Computed values

| formula | space group | system | method | remark | result |
|---|---|---|---|---|---|
| ZrRu2Si2 | I4/mmm | - | DFT-LDA | - | near-Fermi-level density of states (DOS, window half-width ≈ 0.4 eV) 0.461 states/eV per atom |
| L10 VRh | - | hafnium-for-vanadium substitution, 1/16 substitution | DFT (PBEsol) | - | near-Fermi-level density of states (DOS, window half-width ≈ 0.4 eV) 1.054 states/eV per atom |
| VS | P-6m2, no. 187 | - | HSEsol | - | near-Fermi-level density of states (DOS, window half-width ≈ 0.4 eV) 0.548 states/eV per atom |
| Sr2Cu3O5 | Cmmm | - | HISS | - | near-Fermi-level density of states (DOS, window half-width ≈ 0.4 eV) 0.205 states/eV per atom |
| Ru9Ir | P-6m2, no. 187 | gold-for-ruthenium substitution (site 3 of 5), 11.1% Au doping | r2SCAN meta-GGA | doubtful: the average over energy may be far from the value at the Fermi level itself, and can even change the other way | near-Fermi-level density of states (DOS, window half-width ≈ 0.4 eV) 0.820 states/eV per atom |
| Ba2Mg3Zn | R-3m, no. 166 | neutral interstitial oxygen, 24 atoms/cell | HSE06 hybrid DFT | - | near-Fermi-level density of states (DOS, window half-width ≈ 0.4 eV) 0.702 states/eV per atom |
| Hf2ZrCN2 | C2/m, no. 12 | oxygen-for-nitrogen substitution, 1/10 substitution | OFR2 | - | near-Fermi-level density of states (DOS, window half-width ≈ 0.4 eV) 0.270 states/eV per atom |
| Hf2ZrW3C6 | C2/m, no. 12 | neutral antisite zirconium on the hafnium sublattice, 24 atoms/cell | r2SCAN+SOC | - | near-Fermi-level density of states (DOS, window half-width ≈ 0.4 eV) 0.272 states/eV per atom |
| Ta7NbN6 | C2/m | - | vdW-DF-cx | - | near-Fermi-level density of states (DOS, window half-width ≈ 0.4 eV) 0.339 states/eV per atom |
| Sr3HfV2O9 | P-3m1, no. 164 | neutral interstitial hydrogen, 30 atoms/cell | r2SCAN+rVV10 | - | near-Fermi-level density of states (DOS, window half-width ≈ 0.4 eV) 0.189 states/eV per atom; spin polarization ratio near the Fermi energy 97.49 %; net spin magnetization integrated over the cell 3 μ_B; largest single-site spin moment (m_max) 0.858 μ_B |
| Rh5Pt2 | I4/mmm | - | HSE12s | - | near-Fermi-level density of states (DOS, window half-width ≈ 0.4 eV) 0.955 states/eV per atom |
| A15 Mo3Pt | Pm-3n, no. 223 | lithium-for-platinum substitution, 1/8 substitution | r2SCAN+SOC | - | near-Fermi-level density of states (DOS, window half-width ≈ 0.4 eV) 0.903 states/eV per atom |